LAK on r²SCAN geometries predicts that an O atom (bonded to 1 In, 1 Ga and 1 Zn; 3.62 Å from the defect) at interstitial H (charge -1; as a hydroxyl; nearest metals In at 2.5 Å, Ga at 2.6 Å, In at 2.8 Å, In at 2.8 Å and Zn at 2.9 Å) in a-InGaZnO4 at a low density of 5.53 g/cm³ (remark: such values missed their lab check; a learned potential made the glass; it may ionize in a larger cell; metals trap two of the electrons, and in HSE06 such forms are almost never as stable as charge +1) has a quadrupole coupling C_Q of ¹⁷O of 4.09 MHz.
HSE06 on r²SCAN geometries gives an O atom (bonded to 2 Ga and 2 Zn; 2.54 Å from the defect) at interstitial H (charge -1; as H on metal; nearest metals Zn at 1.7 Å, Zn at 1.9 Å, Ga at 2.4 Å, Ga at 3.2 Å and Zn at 3.3 Å) in gallium zinc oxide (amorphous, 1 Ga per 1 Zn) (remark: such values missed their lab check; a learned potential made the glass; usually not the lowest form at this charge) a quadrupole coupling C_Q of ¹⁷O of 2.83 MHz.
r2SCAN gives an O atom (bonded to 3 In; 1.73 Å from the defect) at interstitial H (charge +1; as a hydroxyl; nearest metals Zn at 2.4 Å, In at 2.6 Å, Ga at 2.7 Å, In at 3.1 Å and In at 3.1 Å) in amorphous mixed oxide of indium, gallium and zinc in the atomic proportions 3:1:1 (remark: such values missed their lab check; a learned potential made the glass; the sign means little, as η is near 1) a quadrupole coupling C_Q of ¹⁷O of -2.73 MHz and a field-gradient asymmetry η of 1.
HSE06 on r²SCAN geometries predicts that an O atom (of a hydroxyl; neighbours Zn at 2.02 Å (which has 4 O), In at 2.21 Å (6 O), Zn at 2.26 Å (5 O); H at 0.970 Å; 0.97 Å from the defect) at interstitial H (charge +1; as a hydroxyl; nearest metals Zn at 2.5 Å, Zn at 2.7 Å, Zn at 2.8 Å, In at 2.9 Å and Ga at 3.6 Å) in amorphous mixed oxide of indium, gallium and zinc in the atomic proportions 4:2:3 (remark: such values missed their lab check; a learned potential made the glass) has a quadrupole coupling C_Q of ¹⁷O of -6.63 MHz and a field-gradient asymmetry η of 0.51.
LAK on r²SCAN geometries predicts that an O atom (of a hydroxyl; neighbours Ga at 1.94 Å (which has 5 O), Ga at 2.01 Å (5 O); H at 0.983 Å; 0.98 Å from the defect) at interstitial H (charge +1; as a hydroxyl; nearest metals Ga at 2.4 Å, Ga at 2.5 Å, Zn at 2.8 Å, Zn at 2.9 Å and Zn at 3.3 Å) in amorphous Ga-Zn oxide (Ga:Zn = 2:1) (remark: such values missed their lab check; a learned potential made the glass; includes a lasting rearrangement of the glass; the sign means little, as η is near 1) has a quadrupole coupling C_Q of ¹⁷O of 5.76 MHz and a field-gradient asymmetry η of 0.96.
HSE06 on r²SCAN geometries predicts that an O atom (bonded to 3 Ga; 2.73 Å from the defect) at interstitial H (charge -1; as H on metal; nearest metals Ga at 1.6 Å, Ga at 1.7 Å, Ga at 2.9 Å, Ga at 3.1 Å and Ga at 3.2 Å) in amorphous mixed oxide of indium, gallium and zinc in the atomic proportions 1:4:1 (remark: such values missed their lab check; a learned potential made the glass; usually not the lowest form at this charge) has a quadrupole coupling C_Q of ¹⁷O of 4.71 MHz.
LAK on r²SCAN geometries gives an O atom (bonded to 3 In at 2.06 to 2.11 Å) (the higher in coupling of 2 such) in amorphous mixed oxide of indium, gallium and zinc in the atomic proportions 10:1:1 (defect-free, quenched sample 1) (remark: such values missed their lab check; a learned potential made the glass) a quadrupole coupling C_Q of ¹⁷O of 5.56 MHz.
HSE06 on r²SCAN geometries predicts that an O atom (bonded to 2 In and 2 Zn; 3.95 Å from the defect) at an O vacancy holding one H (charge +1; as H on metal; the missing O was bonded to 2 In and 2 Zn; nearest metals In at 2.1 Å, Zn at 2.2 Å, Zn at 2.6 Å, In at 2.6 Å and Zn at 3.3 Å) in indium zinc oxide (amorphous, 2 In per 1 Zn) (remark: such values missed their lab check; a learned potential made the glass) has a quadrupole coupling C_Q of ¹⁷O of 2.05 MHz.
r2SCAN gives an O atom (bonded to 1 In and 2 Ga at 1.86 to 2.30 Å) in amorphous In-Ga-Zn oxide (In:Ga:Zn = 1:2:1) (defect-free, quenched sample 1) (remark: such values missed their lab check; a learned potential made the glass) a quadrupole coupling C_Q of ¹⁷O of 4.88 MHz and a field-gradient asymmetry η of 0.33.
LAK on r²SCAN geometries predicts that an O atom (bonded to 2 In and 1 Ga at 1.81 to 2.16 Å) in amorphous mixed oxide of indium, gallium and zinc in the atomic proportions 2:1:1 (defect-free, quenched sample 6) (remark: such values missed their lab check; a learned potential made the glass) has a quadrupole coupling C_Q of ¹⁷O of 2.77 MHz.
HSE06 on r²SCAN geometries predicts that an O atom (bonded to 3 In and 1 Zn; 3.29 Å from the defect) at interstitial H (charge +1; as a hydroxyl; nearest metals Zn at 2.5 Å, In at 2.5 Å, Zn at 2.7 Å, In at 2.8 Å and Ga at 3.5 Å) in amorphous mixed oxide of indium, gallium and zinc in the atomic proportions 3:1:2 (remark: such values missed their lab check; a learned potential made the glass; includes a lasting rearrangement of the glass) has a quadrupole coupling C_Q of ¹⁷O of 2.98 MHz.
HSE06 on r²SCAN geometries predicts that an O atom (bonded to 3 In and 1 Zn; 3.27 Å from the defect) at an O vacancy (charge +2; the missing O was bonded to 4 In; nearest metals In at 2.1 Å, In at 2.2 Å, In at 2.4 Å, In at 2.8 Å and Zn at 3.0 Å) in indium zinc oxide (amorphous, 1 In per 2 Zn) (remark: such values missed their lab check; a learned potential made the glass; includes a lasting rearrangement of the glass) has a quadrupole coupling C_Q of ¹⁷O of 2.78 MHz.
LAK on r²SCAN geometries gives an O atom (bonded to 3 In; to 3 In and 1 Ga without the defect; 3.22 Å from the defect) at an O vacancy holding two H (charge +2; as one H on metal and a hydroxyl; the missing O was bonded to 3 In and 1 Zn; nearest metals In at 2.1 Å, In at 2.1 Å, In at 2.6 Å, Zn at 2.7 Å and In at 3.6 Å) in amorphous mixed oxide of indium, gallium and zinc in the atomic proportions 5:1:3 (remark: such values missed their lab check; a learned potential made the glass; includes a lasting rearrangement of the glass) a quadrupole coupling C_Q of ¹⁷O of 2.37 MHz.
HSE06 on r²SCAN geometries predicts that an O atom (bonded to 3 Ga; 2.41 Å from the defect) at an O vacancy holding one H (charge -1; as H on metal; the missing O was bonded to 3 Ga; nearest metals Ga at 1.6 Å, Ga at 1.8 Å, Ga at 2.1 Å, Ga at 3.4 Å and Ga at 3.4 Å) in amorphous Ga-Zn oxide (Ga:Zn = 5:1) (remark: such values missed their lab check; a learned potential made the glass; metals trap two of the electrons, and in HSE06 such forms are almost never as stable as charge +1) has a quadrupole coupling C_Q of ¹⁷O of 4.32 MHz.
LAK on r²SCAN geometries gives an O atom (bonded to 3 In; 3.54 Å from the defect) at an O vacancy (charge 0; the missing O was bonded to 3 In and 1 Ga; nearest metals Ga at 1.6 Å, In at 1.9 Å, In at 2.4 Å, In at 2.5 Å and In at 3.7 Å) in indium gallium oxide (amorphous, 3 In per 1 Ga) (remark: such values missed their lab check; a learned potential made the glass) a quadrupole coupling C_Q of ¹⁷O of 5.28 MHz.
HSE06 on r²SCAN geometries predicts that an O atom (bonded to 3 Ga at 1.85 to 1.97 Å) in indium gallium oxide (amorphous, 1 In per 5 Ga) (defect-free, quenched sample 2) (remark: such values missed their lab check; a learned potential made the glass) has a quadrupole coupling C_Q of ¹⁷O of 7.57 MHz.